Calculations on ZnPr (space group #221) with DFT (r2SCAN) yield an interband part of Im ε(ω) at a photon energy of 0.5 eV of 27, an interband part of Im ε(ω) at a photon energy of 0.75 eV of 24, an interband part of Im ε(ω) at a photon energy of 1 eV of 23, an interband part of Im ε(ω) at a photon energy of 1.25 eV of 29, an interband part of Im ε(ω) at a photon energy of 1.5 eV of 29 and an interband part of Im ε(ω) at a photon energy of 2 eV of 20.
Calculations on Ga6Ac3O14 (space group #150) with DFT (r2SCAN) yield a Ga 4s PDOS per atom integrated over occupied states of 0.5, a Ga 4s-band center vs. EF (occupied states) of -5.06 eV, a Ga 4p PDOS per atom integrated over occupied states of 0.8, a Ga 4p-band center vs. EF (occupied states) of -2.92 eV, an Ac 6d PDOS per atom integrated over occupied states of 1.0 and an Ac 6d-band center vs. EF (occupied states) of -2.27 eV.
With DFT (r2SCAN), we obtain for Ti2PdSb (space group P4/mmm) a g(EF) of 0.38 per eV per atom.
With hybrid DFT (HSE06), we obtain for cesium hexafluoroosmate(IV) (space group #139) a theoretical direct gap Eg^dir of 2.35 eV.
Calculations on In2HgIBr (space group #12) with r²SCAN+rVV10 yield an I-site Vzz of -26.8 ×10²¹ V/m², an asymmetry parameter η of the I EFG tensor of 0.29, an absolute value of the nuclear quadrupole coupling constant of iodine of 446 MHz, a highest I NQR frequency of 132 MHz, a Br-site Vzz of -15.1 ×10²¹ V/m² and an asymmetry parameter η of the Br EFG tensor of 0.89.
With r²SCAN+rVV10, we obtain for C19H16O2 (space group P21) a mean Bader effective charge QB of C of 0.07 e, a mean Bader effective charge QB of H of 0.06 e and a mean Bader effective charge QB of O of -1.14 e.
With r²SCAN+rVV10, we obtain for BiK3Cl6 (space group #14) a mean Bader effective charge QB of K of 0.87 e, a mean Bader effective charge QB of Bi of 1.77 e and a mean Bader effective charge QB of Cl of -0.73 e.
Calculations on Pt2RuNb3 (space group #51) with DFT (r2SCAN) yield a bulk resistivity times mean free path along the axis where the product is largest of 22.2 ×10⁻¹⁶ Ω m².
With DFT (r2SCAN), we obtain for Sc6Ni5Pt (space group Cmmm) a reflectivity (450 nm) of 35 %, a reflectivity (550 nm) of 32 %, a reflectivity (633 nm) of 41 % and a reflectivity (650 nm) of 44 %.
With DFT (r2SCAN), we obtain for CuMgLa (space group #189) a bulk resistivity times mean free path along the axis where the product is largest of 18.8 ×10⁻¹⁶ Ω m².
With DFT (r2SCAN), we obtain for AgSb (space group #2) an optical absorption per unit volume of a small spherical particle in water between 400 and 700 nm of 13 μm²/μm³ and an optical absorption per unit volume of a small spherical particle in water between 700 and 1350 nm of 4.7 μm²/μm³.
With DFT (r2SCAN), we obtain for LaCo2B2C (space group I4/mmm) a partial DOS of La 5d states at EF per eV and La atom of 0.18, a partial DOS of La 4f states at EF per eV and La atom of 0.027, a partial DOS of Co 3d states at EF per eV and Co atom of 0.79, a partial DOS of B 2p states at EF per eV and B atom of 0.069 and a partial DOS of C 2p states at EF per eV and C atom of 0.076.
Calculations on RbPbSbO4 (space group P21/m) with DFT (r2SCAN) yield a theoretical direct gap Eg^dir of 3.42 eV and a theoretical SOC-corrected band gap of 3.31 eV.
Calculations on AuPtMg (space group #8) with DFT (r2SCAN) yield a shear modulus of elasticity of 57.5 GPa, a Young's modulus E of 153 GPa, a Poisson coefficient of 0.33, a ρ of 14.2 g/cm3, a bulk modulus of elasticity of 148 GPa and a universal anisotropy index A^U of 0.54.
Calculations on Hf6C3ON2 (space group #12) with DFT (r2SCAN) yield a mean Bader effective charge QB of Hf of 2.03 e, a mean Bader effective charge QB of C of -2.25 e, a mean Bader effective charge QB of O of -1.51 e and a mean Bader effective charge QB of N of -1.96 e.
With hybrid DFT (HSE06), we obtain for RhMnLi3O6 (space group #5) a theoretical band gap of 1.5 eV.